DFT results

| formula | space group | case | functional | remark | result |
|---|---|---|---|---|---|
| C11b Cr2Al | I4/mmm | +2% uniaxial strain along [100] | DFT (LDA) | without LO-TO splitting | ω_max(Γ) 402 cm-1 |
| trigonal LaYCu2S4 | #164 | +1.5% biaxial strain in the (11-20) plane | M11 | - | computed VBM–CBM gap 7.6 eV |
| monoclinic YVOSe2 | #12 | at 10 GPa | DFT (PBEsol) | without LO-TO splitting | ω_max(Γ) 517 cm-1 |
| cubic Ta3Mo | #225 | - | DFT (r2SCAN) | - | density of states N(E) averaged over approximately E_F ± 0.2 eV 1.039 states/eV per atom; average Fermi velocity 6.157 10⁵ m/s; isotropically averaged Drude plasma energy 8.367 eV; ρ_0λ averaged over transport directions 4.987 10⁻¹⁶ Ω m² |
| cubic CaZnAgIn | #216 | on the lattice of CaAuAgIn | MS1 | - | computed VBM–CBM gap 0.0 eV |
| trigonal CsNaMoCl6 | #149 | -1.2% biaxial strain in the (0001) plane | hybrid DFT (HSE06) | - | total magnetic moment per atom 0.2 μB per atom |
| rhombohedral Hg2Zn3Se4Te | #160 | - | DFT (PBEsol) | - | formation enthalpy -0.4 eV atom⁻¹ |
| HfZn7 | Fm-3m | - | hybrid DFT (HSE06) | - | K_0 80 GPa |